First-principles data

Crystal & Space group & Case & Functional & Remark & Result \\
\hline
theta-CuGa2(001) surface & - & 11.5 Å film & r2SCAN meta-GGA & - & calculated electronic band gap 0.00 eV \\
La2Rh3Ni & R-3m & Co substituting for Rh, 1 in 12 & r2SCAN meta-GGA & - & ΔE_sub 1.43 eV \\
TiWNi2Si2 & No. 11 & - & SevenNet-0 (machine-learned potential) & - & enthalpy of formation -0.66 eV per atom \\
PbF3 & No. 139 & - & vdW-DF & doubtful & harmonic mean of the directional hole effective masses 0.934 mₑ \\
Sc3Fe2Co7 & No. 166 & Os_Fe, 1 in 6 & DFT (PBEsol) & - & ΔE_sub 0.27 eV \\
LaNi4Cu & P-6m2 & Ag substituting for Cu, 1 in 6 & r²SCAN+rVV10 & - & mean density of states in a window of roughly ±0.4 eV centred on EF 0.778 states/eV per atom; spin polarization around the Fermi energy -44.02 %; net spin magnetisation per cell 6.473 Bohr magnetons; highest spin magnetic moment among all atomic sites 0.362 Bohr magnetons \\
LuSbO4 & No. 125 & - & HSE06 hybrid DFT & - & calculated electronic band gap 3.87 eV \\
YPt6B2 & No. 191 & neutral Vac_Y, 54-atom cell & HSE06 hybrid DFT & - & mean density of states in a window of roughly ±0.4 eV centred on EF 0.247 states/eV per atom \\